When Sc3In (space group Pm-3m) is calculated with SevenNet-0 (machine-learned potential), the bulk modulus is 65 GPa.